compound  symmetry  system  functional  remark  result
zircon-type ZrSiO4  -  Cu_Si  r²SCAN with HSE06 band edges  such peaks were too low in GaN; this method missed its lab check on levels  PL peak position for radiative electron capture by the -1 charge state 2.48 eV
HfZrO4  P21  Rh on Hf's site, an ordered alloy  r²SCAN with HSE06 band edges  such peaks were too low in GaN  PL peak position for radiative electron capture by the 0 charge state 2.80 eV
O2 Zr1  Pca21  Fe_i  r²SCAN with HSE06 band edges  a lower state may be missing; such peaks were too low in GaN  PL peak position for radiative electron capture by the +3 charge state 2.52 eV
ferroelectric LiNbO3  R3c  Cd on Nb's site  r²SCAN with HSE06 band edges + a polaron self-interaction correction  such peaks were too low in GaN  PL peak position for radiative electron capture by the -2 charge state 2.26 eV
AlSb  F-43m  Nb on Al's site  r²SCAN+rVV10 with HSE06 band edges  such peaks were too low in GaN  luminescence peak if a centre of charge -1 captures a hole radiatively 0.74 eV
cadmoselite (CdSe)  -  Re_Cd  r²SCAN+rVV10 with HSE06 band edges  such peaks were too low in GaN  PL peak position for radiative electron capture by the +2 charge state 0.69 eV
Mg3CdTe4  P-43m  Ir on Mg's site, an ordered alloy  r²SCAN+rVV10 with HSE06 band edges  such peaks were too low in GaN  PL peak position for radiative electron capture by the +1 charge state 1.58 eV
MgZnO2  Pmc21  Sb on Mg's site, an ordered alloy  r²SCAN with HSE06 band edges  an unsure finite-size correction; such peaks were too low in GaN  PL peak position for radiative electron capture by the +3 charge state 1.10 eV